First-principles data

At the r²SCAN level, a (10-11) slab of Pt-Au-Sn compound Pt2AuSn4 in R-3m, #166 (film thickness 11.3 Å) shows a surface energy σ of 0.67 J m⁻². According to GGA-PBEsol, a (010) slab of K2PbSeTe in P2_1/m, #11 (film thickness 11.3 Å) has a surface energy σ of 0.22 J m⁻². At the HISS level, a (110) slab of Sr-Sn-Bi compound Sr2Sn2Bi in Cmmm, #65 (film thickness 13.1 Å) (remark: doubtful: it includes the strain energy of another functional's geometry) shows a surface energy σ of 0.54 J m⁻². At the SevenNet-l3i5 (machine-learned potential) level, a (10-10) slab of Ta2Ni3Ge (tantalum nickel germanide) in P6_3/mmc, #194 (film thickness 12.6 Å) shows a surface energy σ of 2.04 J m⁻². At the r2SCAN+D3(BJ)-ATM level, a (101) slab of Nb-Al compound Nb5Al3 in I4/mcm, #140 (film thickness 6.8 Å) shows a surface energy σ of 2.50 J m⁻². At the SevenNet-l3i5+D3(BJ) (machine-learned potential) level, the (110) surface of BaSrPt in F-43m (15.8 Å film) shows a surface energy σ of 0.43 J m⁻². At the vdW-DF3-opt1 level, a (110) slab of Rh-Au compound RhAu8 in I4/mmm, #139 (film thickness 12.1 Å) (remark: doubtful: it includes the strain energy of another functional's geometry) shows a surface energy σ of 1.33 J m⁻². At the SevenNet-l3i5 (machine-learned potential) level, a (001) slab of orthorhombic perovskite yttrium scandate (film thickness 8.1 Å) shows a surface energy σ of 1.28 J m⁻².